When triclinic (NH₄)₂Nd₂(CO₃)(C₂O₄)₃·2H₂O [P-1, No. 2] is calculated with r2SCAN+rVV10, the me* is 6.70 m0.
When beta-mercury tetraborate is calculated with DFT-r2SCAN, the me* is 0.76 m0.